| crystal | system | functional | remark | result |
|---|---|---|---|---|
| NH2/H-terminated AlN(10-10) (one NH2 on each surface Al, one H on each surface N) | band of the Al-N stretch of NH2 bonded to Al (2 modes per cell) at the reacting site after the step N-H* + Hf(NMe2)4 → N-Hf(NMe2)3* + HNMe2, in-plane cell area of 0.9 nm² | r2SCAN+rVV10 | noisy force constants; the product may have lower forms | mean harmonic wavenumber weighted by IR intensity 740 1/cm; harmonic frequency with H replaced by D 717 1/cm |
| amorphous 2:1:2 indium-gallium-zinc oxide | O atom (bonded to 3 In and 1 Zn; 3.22 Å from the defect) at an O vacancy (charge +2; the missing O was bonded to 2 In, 1 Ga and 1 Zn; nearest metals Ga at 1.6 Å, Zn at 1.9 Å, In at 2.5 Å, In at 2.7 Å and In at 3.3 Å) | LAK on r2SCAN geometries | such values missed their lab check; a learned potential made the glass; includes a lasting rearrangement of the glass | ¹⁷O NMR quadrupolar coupling parameter C_Q -2.00 MHz |
| macedonite (lead titanium oxide) | Cd_Pb | hybrid DFT (HSE06) | - | sole stable charge state 0.00 e |
| fluorinated wurtzite ZnO(10-10) (F coverage 11.9 nm⁻²) | Cl atom (bonded to Hf; Cl-Hf 2.41 Å) of intact adsorbed HfCl4, coverage 0.75 × 10¹⁴ cm⁻² | HSE06 ΔSCF on r2SCAN+rVV10 geometries | not checked against measurements; the surface is metastable, as it has a lower form; at best metastable, as a reacted form is lower; a bond of the surface opens | ΔBE(Cl 2p3/2) vs. Cl bonded to Hf in HfCl4(g) -0.38 eV |